When unstrained C (diamond, Fd-3m) is measured, the static permittivity is 5.7 (dc). DFT (PBEsol) gives C (Fd-3m) (-1% uniaxial strain along [110]) a static permittivity of 6.
As measured, RbF (NaCl structure, Fm-3m) has a static permittivity of 6.5 (300 K). DFT (PBE) predicts that RbF (P6_3/mmc) has a static permittivity of 5.